An O atom (bonded to 1 In, 2 Ga and 1 Zn; to 1 In and 2 Ga without the defect; 3.03 Å from the defect) at an O vacancy (charge +2; the missing O was bonded to 1 In and 2 Ga; nearest metals In at 2.5 Å, Ga at 2.6 Å, Ga at 2.8 Å, Zn at 3.3 Å and Zn at 3.3 Å) in amorphous InGaZnO4 with a low mass density of 4.75 g cm⁻³ was studied in LAK on r²SCAN geometries (remark: such values missed their lab check; a learned potential made the glass), where its quadrupole coupling C_Q of ¹⁷O equals -3.60 MHz.